| compound | space group | method | share of the lattice thermal conductivity that is tunnelling between modes at 600 K by the Boltzmann equation in HSE06 [%] | mean width of the phonons, as a share of their frequency, at 600 K by the Boltzmann equation in HSE06 [%] |
|---|---|---|---|---|
| CaCrP2O7 | P-1, no. 2 | Boltzmann equation in the hybrid HSE06 | 34.80 | 5.13 |